Calculated properties

Within r2SCAN+rVV10, C4H6Cl10Si4 (space group P-1) is found to have a directionally averaged hole effective mass (harmonic mean) of 2.042 m_0.

Within HSE06, monoclinic Ca₂AlNbO₆ (space group C2/m, No. 12) (remark: doubtful) is found to have a directionally averaged hole effective mass (harmonic mean) of 1.739 m_0.